DFT results

r2SCAN on r2SCAN+rVV10 geometries predicts that a surface Si atom (bonded to 4 Ni and Si, and to Mo of the adsorbate; level with the adsorbate-free surface's top heavy atom) beside reacted Mo(CO)6 (split into C5MoO5 (on Ni and Si) and CO (on Ni)) on bare (010) surface of NiSi (space group Pnma, b < a and b < c) (coverage 0.89 × 10¹⁴ cm⁻²) (remark: the thin slab distorts; the surface is metastable, as it has a lower form; other products may be lower) has a ground-state partial charge on Si from Bader analysis of 0.30 e and an atoms-in-molecules (AIM) charge on Si with the core vacancy present and its charge counted of -0.50 e.
optB88-vdW//rev-vdW-DF2 gives PFO* dissociation to PO* + F* at the (111) surface of rhodium (remark: the same calculation in rev-vdW-DF2 missed its lab check) a reaction barrier measured from the adsorbed reactant of 0.84 eV.
DD-PBE0 on HSE06 geometries gives interstitial Ga in β-Ga2O3 (C2/m) (charge +2, spin 1/2, about Cs symmetry, nucleus: Ga with 4 O at 1.86 to 2.00 Å and 1 Ga at 2.49 Å, part of the defect, 2.49 Å from the atom with the most spin) (remark: this charge is never the stable one; the isotropic part lacks core polarization) an isotropic hyperfine parameter a(⁶⁹Ga) of 924 MHz and a dipolar hyperfine coupling T(⁶⁹Ga) (A∥ = A_iso + 2T) of 48.2 MHz.
rev-vdW-DF2 predicts that the surface reaction CH₃C(C)O_ads → CH₃CO_ads + C_ads over Ru(0001) (remark: this method missed its lab check) has a reaction barrier measured from the adsorbed reactant of 0.49 eV.
PBE0-D3(BJ)//ωB97X-D3(BJ) gives the gas-phase dissociative electron attachment e⁻ + NEtMe → CH3NCHCH3 + H⁻ (parent molecule: ethylmethylaminyl radical) (remark: not checked against measurements) a reaction threshold energy from thermochemistry at 0 K of 0.76 eV.
DFT (r2SCAN) predicts that wz-AlN:Mg,Hf with 16.7% Mg and 16.7% Hf as percentages of all cation sites (stress-free, Al₃₂Mg₈Hf₈N₄₈ SQS supercell, one configuration) (remark: the same calculation in r2SCAN+rVV10 missed its lab check) has an εxx^∞ (x ⊥ c) of 4.74 and an electronic contribution-only relative permittivity ε∞,33, 3 ∥ c of 4.99.
r2SCAN-D4//ωB97X-D3(BJ) gives the gas-phase dissociative electron attachment e⁻ + InCl3(NHMe2) → InCl3⁻ + HNMe2 (remark: not checked against measurements) a reaction threshold energy from thermochemistry at 0 K of -1.03 eV.
RPBE//rev-vdW-DF2 gives the Si₂H₆(a) → SiH₃SiH₂(a) + H(a) step on the C49-TiSi₂(021) slab terminated by Si (bulk cell with a < c < b) (remark: not checked against measurements) a reaction energy at infinite separation of the adsorbed species of -0.91 eV.
DFT (r2SCAN) gives an O atom (bonded to 3 In and 1 Zn; 2.98 Å from the defect) at an O vacancy holding one H (charge -1; as H on metal; the missing O was bonded to 3 In; nearest metals In at 1.9 Å, In at 1.9 Å, In at 2.0 Å, Zn at 2.9 Å and Ga at 3.5 Å) in melt-quenched amorphous InGaZnO₄ (quench rate 3 K/ps) (remark: such values missed their lab check; a learned potential made the glass; metals trap two of the electrons, and in HSE06 such forms are almost never as stable as charge +1; includes a lasting rearrangement of the glass) a ¹⁷O QCC (C_Q) of -3.43 MHz and a quadrupole asymmetry parameter η of 0.52.
r2SCAN+rVV10 gives a 5-layer stack of MoS2 in AbA BcB CbC BcB CbC stacking (sites lettered from the bottom, anions in capitals) a Δz between the facing atomic planes of layers 1 and 2 (bottom layer = 1) of 3.095 Å, a Δz between the facing atomic planes of layers 2 and 3 (bottom layer = 1) of 3.107 Å, a Δz between the facing atomic planes of layers 3 and 4 (bottom layer = 1) of 3.108 Å and a Δz between the facing atomic planes of layers 4 and 5 (bottom layer = 1) of 3.116 Å.
harmonic transition-state theory on RPBE//rev-vdW-DF2 gives the reaction cyclo[CCH2CHCHCHCHCHCH]* → CH2CCHCHCHCHCHCH* on Al-terminated θ-CuAl2(001) a log10 of the rate constant of the forward reaction in s⁻¹ at 200 °C of 0.4, a log10 of the rate constant of the forward reaction in s⁻¹ at 300 °C of 2.7, a log10 of the rate constant of the forward reaction in s⁻¹ at 400 °C of 4.3 and a log₁₀ of the backward rate constant kb (s⁻¹) at 300 °C of -3.5.
DFT (r2SCAN) predicts that Ti on Mo's site in amorphous MoN (mean over sites) (remark: not checked against measurements; a learned potential made the glass; sites were chosen for an easy hop of the host's atom) has a migration barrier into a neighboring Mo vacancy of 1.02 eV.